Computed values

hexagonal AgRbSe [#187] by r2SCAN+rVV10 shifted to the HSE06 gap → ordinary refractive index at 589 nm 2.62, real part of the refractive index for E ∥ c at 589 nm 2.10
tetragonal zinc manganese oxide (ZnMn2O4) [#141] by r2SCAN+U shifted to the HSE06 gap → ordinary refractive index at 589 nm 2.29, real part of the refractive index for E ∥ c at 589 nm 2.02 [experimental value: refractive index 2.34 (hetaerolite, at 589 nm, in the basal plane), refractive index 2.14 (hetaerolite, at 589 nm, along c)]